| crystal | symmetry | case | method | conduction-band effective mass [m₀] |
|---|---|---|---|---|
| Cd5ZnS3Se3 | P3m1 | -1.5% biaxial strain in the (10-10) plane | TPSS | 0.12 |
| Au2CdSiS3Se | Cm | - | WC | 0.43 |
| cubic calcium fluoride | - | (110)-plane biaxial strain: +3% | GLLB-SC | 0.62 |
| NaHTe | P21/m | - | LDA | 0.44 |